First-principles data

| compound | system | method | remark | infrared intensity (per cell, field normal to the surface) [km/mol] |
|---|---|---|---|---|
| a-SiO2 terminated by OH at an areal density of 4.1 nm⁻² | band of the scissor of CH2 bonded to two C (2 modes per cell) at the reacting site after the step O-H* + SiMe3(NC4H8) → O-SiMe2(NC4H8)* + CH4, 1.5 nm² supercell | r2SCAN+rVV10 | not checked against measurements; one small patch, and a learned potential made the glass; the product may have lower forms | 0.1 |